DFT results

Task: estimate the CCSD(T)-corrected RPA+rSE//r²SCAN+rVV10 result for HfCl4 on a-SiO2 with 2.1 OSiMe3 and 2.1 OH per nm² (non-dissociative adsorption, θ = 0.69 nm⁻²) (remark: not checked against measurements; distant slab atoms move, so it may depend on the cell's size; one small patch, and a learned potential made the glass; the surface is metastable, as it has a lower form).
Answer: adsorbate binding energy Eb (more negative = stronger binding) -1.41 eV